Calculated properties

ordered Hf0.5Zr0.5O2 (space group Pc), Sr_Hf–W_Hf pair, ordered phase of the alloy, minimum-energy defect configuration at each q by HSE06 (remark: the supercell may bias an open shell's anisotropy; not checked against measurements) => formation energy change ΔE_form at the VBM for defect charge -1 and a -1.5% hydrostatic change in cell volume 201 meV, formation energy change ΔE_form at the VBM for defect charge -1 and a +1.5% hydrostatic change in cell volume -199 meV, ΔE_form (-2% biaxial strain, (001) plane, q = -1, EF at VBM) 271 meV, formation energy relative to the unstrained crystal at -1% strain under [100] uniaxial stress, charge -1, Fermi energy at the valence band edge 16 meV, formation energy relative to the unstrained crystal at +1% strain under [100] uniaxial stress, charge -1, Fermi energy at the valence band edge -24 meV
Cl_O in a stack of (010)-oriented m-HfO2 between (110)-oriented Mo electrodes, in monoclinic HfO2, 9.9 Å from the outermost electrode layer at interface 1, site with 3 Hf nearest neighbours, areal density 9.4×10¹³ cm⁻² by LAK (remark: one site in one model; not checked against measurements) => E_f(EF,electrode) relative to molecular Cl2 and molecular O2 5.48 eV
ruthenium aluminide (space group Pm-3m), random distribution of Zn on the Ru sublattice, mean over directions with stationary atoms, defect-to-lattice-site ratio 11.8:100, or 24% of the ruthenium positions by LDA + Kubo-Greenwood on PBEsol geometries => residual (zero-temperature) resistivity 96.7 μΩ·cm, residual resistivity per unit defect concentration 8.2 μΩ cm per % of sites
Ti in place of one Al atom 2.9 Å below the Al-terminated NiAl(100) surface by rev-vdW-DF2 (remark: this method missed its lab check on pure metals) => energy of segregation from the corresponding site 5.7 Å deep to this site (negative if favorable) -0.17 eV
V-doped InGaZnO4 (R3m, 11.1% of Zn sites substituted, 1.4×10²¹ cm⁻³), Ga/Zn layer-ordered crystal, periodic neutral dopants, pristine r2SCAN cell, no SOC by r2SCAN (remark: not checked against measurements) => total magnetic moment per dopant 2 μ_B, V magnetic moment 1.84 μ_B, magnetic moment μNN on the neighbors of V -0.01 μ_B
amorphous InGaZnO4 network, reaction Ga-O + NH3 → Ga-NH2 + H-O of one molecule with one Ga-O bond, 3-bond average, typical sites by PBE0-D3(BJ) on r2SCAN+rVV10 geometries (remark: the same calculation in r2SCAN+rVV10 missed its lab check on reaction energies; a learned potential made the glass; the search is unsure in glasses with a metal; at some sites the attacked bond doesn't fully break; at some sites it includes a lasting rearrangement of the glass) => ΔEr with respect to the isolated gas molecule and the empty glass host (exothermic if < 0) 1.81 eV
aqueous reaction in which the ClO⁻ anion oxidizes the germanium–silicon bond of the SiGe model cluster Ge(OH)3-SiH3, explicit solvation by 3 extra waters, 1 molar etchant, oxidation in more than one elementary step by PBE0-D3(BJ)/SMD//B3LYP-D4 (remark: this method missed its lab check; the change with temperature is unreliable; only the oxidant's O transfer was searched, and its Cl transfer may be much faster; ωB97M-V's barriers for Ge and SiGe are far above those from measured etch rates) => log10 of the pseudo-first-order Eyring rate constant per bond in s⁻¹ at 80 °C and 1 mol/L etchant 6.1
the reaction Al(N(CH3)2)3* → Al(N(CH3)2)2* + N(CH3)2* on Al-terminated D023-ZrAl3(110) by harmonic transition-state theory on RPBE//rev-vdW-DF2 => log10 kf(200 °C) in s⁻¹ 6.0, log10 kf(300 °C) in s⁻¹ 7.1, log10 kf(400 °C) in s⁻¹ 7.9, log10 of the backward rate constant in site⁻¹ s⁻¹ at 300 °C and unit coverages -0.9, log10 of the reaction probability per gas-surface collision at 300 °C -3.0
reaction SiH3Cl* → SiH2Cl* + H* on Si-terminated IrSi(011) (axes b < a < c) precovered with 2.5 CH2CHCH2 per nm², slab area 1.57 × 10⁻¹⁴ cm² per cell by harmonic transition-state theory on rev-vdW-DF2 (remark: this method missed its lab check on clean surfaces' barriers; the layer rearranges into a higher form than its reference, and a lower one may exist; DFT didn't follow the whole path) => log10 kf(200 °C) in s⁻¹ 7.7, log10 kf(300 °C) in s⁻¹ 8.3, log10 kf(400 °C) in s⁻¹ 8.7, log10 of the backward rate constant in site⁻¹ s⁻¹ at 300 °C and unit coverages -8.7, decadic logarithm of the reactive sticking coefficient at 300 °C in the absence of blocking by the layer -4.5
the aqueous equilibrium [InBr(H2O)5]²⁺ + Br⁻ ⇌ [InBr2(H2O)4]⁺ + H2O by ωB97M-V/SMD//B3LYP-D4 with 12 explicit outer waters plus a DLPNO-CCSD(T) correction found without them (remark: the same calculation in ωB97M-V/SMD missed its lab check; the method's mean absolute error on like measurements is 2.3 log units) => log K for binding at 25 °C 2.6
cubic lanthana (space group Ia-3), H_O by r2SCAN => distance between H and its nearest neighbor La in the +1 charge state 2.50 Å, H dopant offset from the lattice site at q = +1 0.06 Å
monoclinic zirconium dioxide (space group P21/c), C_O–Nb_Zr pair, charge 0, spin 1/2, on the O site with 4 Zr at a mean 2.21 Å, about C1 symmetry, nucleus: C with 1 Nb at 2.01 Å and 3 Zr at 2.27 to 2.38 Å, part of the defect and with the most spin by HSE06 (remark: this charge is never the stable one) => isotropic ¹³C hyperfine coupling constant 32.0 MHz, ¹³C anisotropic hyperfine parameter b (A∥ = a + 2b) 56.7 MHz, Voronoi spin population of the atom 0.696 electrons, atomic s spin population ρs (PAW sphere) 0.016 electrons, p-projected spin magnetization within the atom's PAW sphere 0.339 electrons
first intermediate in the aqueous cleavage of the Ti-O bond of Ti(OSiH3)2(OH)-OSiH3 (a cluster model of a silicate of Ti) by F⁻, 3 further explicit waters, etchant at 1 mol/L, a path on which the metal first binds the new group; at this point: with the bond whole and a new group other than water on the metal by B3LYP-D4/C-PCM => distance between the central Ti and the leaving O 1.876 Å, Ti-F bond length (entering group) 1.891 Å, entering group–reaction centre–leaving group bond angle 172 deg
reaction 3 Ni(s) + SiH(CH3)3(g) → Ni3Si(s) + 1/2 C(s) + 5/2 CH4(g) by rev-vdW-DF2 (remark: not checked against measurements) => reaction energy without zero-point or thermal corrections -2.21 eV, Gibbs free energy of reaction at 200 °C and 1 bar partial pressure of each gas -2.95 eV, Gibbs free energy of reaction at 300 °C and 1 bar partial pressure of each gas -3.11 eV, Gibbs free energy of reaction at 400 °C and 1 bar partial pressure of each gas -3.26 eV
breaking of the Ta-O bond in a cluster model of Ta2O5, TaO(OH)2-OTaO(OH)2, on reaction with HF in the aqueous phase, 1 more explicit water molecule(s), etchant 1 M, mechanism in which the metal first takes up the new group by PBE0-D3(BJ)/SMD//B3LYP-D4 (remark: this method missed its lab check; the change with temperature is unreliable; the metal has fewer neighbors than in many solids, so may react far more easily than its film; the metal may hold too few waters; ωB97M-V's barriers on metals are below measured ones; forms with a further bridge, which can be much lower, were left out) => log10 of the pseudo-first-order Eyring rate constant per bond in s⁻¹ at 80 °C and 1 mol/L etchant 5.0
c-boron nitride, V_B–H_i pair, charge -1, spin 1/2, about Cs symmetry, nucleus: N with 4 B at 1.56 to 1.58 Å, 2.43 Å from the atom with the most spin by r2SCAN on HSE06 geometries (remark: in a test radical the isotropic part was over 25% off the all-electron value) => isotropic hyperfine parameter A_iso of ¹⁴N 7.67 MHz, axial part b of the ¹⁴N hyperfine interaction (A∥ = a_iso + 2b) 2.60 MHz